ScNiAs(100) (F4̄3m), without spin polarization | DFT (r2SCAN) | surface energy γ: 1.58 J m-2
Ni₂Be₂P(101̄0) (P3m1), without spin polarization | DFT (r2SCAN) | surface energy γ: 1.96 J m-2
Y₂ScIrS₆(112̄) (P2₁/c) | DFT (r2SCAN) | surface energy γ: 0.84 J m-2
Dy2PbN (P63/mmc), (20-21) surface | DFT (r2SCAN) | surface energy γ: 1.12 J m-2
Li₃W₂O₇(100) (Cmc2₁) | r²SCAN+rVV10 | surface energy γ: 0.76 J m-2
lanthanum hafnate pyrochlore(331) | DFT (r2SCAN) (remark: may be polar) | surface energy γ: 1.42 J m-2
CdSn₂O₅(001) (C2/c) | r²SCAN+rVV10 | surface energy γ: 1.44 J m-2
Mg₃VS₄(112̄2) (P6₃/mmc) | r²SCAN+rVV10 (remark: may be polar) | surface energy γ: 1.31 J m-2
MnCoSi₄(102) (I4₁/acd), without spin polarization | DFT (r2SCAN) | surface energy γ: 1.79 J m-2
Ta5Mo4B2 (Cmmm), (131) surface | DFT (r2SCAN) | surface energy γ: 3.14 J m-2
LiZr3TaN6 (Ia-3), (110) surface | DFT (r2SCAN) | surface energy γ: 1.00 J m-2
ZnIn₃N₄(110) (P4̄3m) | r²SCAN+rVV10 | surface energy γ: 1.61 J m-2
GdLu₃O₆(0001) (R3) | DFT (r2SCAN) | surface energy γ: 1.60 J m-2
Zr2Mo2C3 (C2/m), (001) surface | DFT (r2SCAN) | surface energy γ: 2.26 J m-2
CrN2 (P63/mmc), (0001) surface, no spin | DFT (r2SCAN) (remark: may be polar) | surface energy γ: 2.91 J m-2
Ti₂WRe(210) (Fm3̄m) | DFT-PBEsol | surface energy γ: 2.79 J m-2
Ag₂S₃(120) (Fdd2) | r²SCAN+rVV10 (remark: may be polar) | surface energy γ: 0.43 J m-2
RhIr₃O₈(010) (Cmmm) | DFT (r2SCAN) | surface energy γ: 1.83 J m-2
Pd₂AgHg(112) (I4/mmm) | DFT (r2SCAN) | surface energy γ: 1.10 J m-2
B₂O₃NH₃(021) (P2₁) | r²SCAN+rVV10 | surface energy γ: 0.18 J m-2
La₂TiIr₄Si₃(001) (P4̄m2) | DFT (r2SCAN) | surface energy γ: 1.67 J m-2
Tl₂Sr₂O₅(130) (Cmc2₁) | DFT (r2SCAN) | surface energy γ: 0.56 J m-2
Zr₆Re₂Os(021) (Cmcm) | DFT (r2SCAN) | surface energy γ: 1.94 J m-2
Sr₃Mg₆Sn₂Si₃(112̄0) (P6₃/m) | DFT (r2SCAN) | surface energy γ: 0.71 J m-2
PbAs₂Te₄(111̄) (C2/c) | r²SCAN+rVV10 | surface energy γ: 0.26 J m-2
RbPrZnS3 (Pnma), (001) surface | r²SCAN+rVV10 | surface energy γ: 0.46 J m-2
P₄O₆Se(011) (P2₁/c) | r²SCAN+rVV10 | surface energy γ: 0.14 J m-2
SrPt2As2 (I4/mmm), (101) surface | DFT (r2SCAN) | surface energy γ: 0.41 J m-2
thionyl fluoride(210) (Pmn2₁) | r²SCAN+rVV10 | surface energy γ: 0.10 J m-2
BaIr₂Si₂(001) (P2₁/c) | DFT (r2SCAN) | surface energy γ: 1.29 J m-2
Hf₂Ni(110) (Fd3̄m), without spin polarization | DFT (r2SCAN) | surface energy γ: 2.08 J m-2
BaSbO3 (Fm-3m), (311) surface | DFT (r2SCAN) | surface energy γ: 0.35 J m-2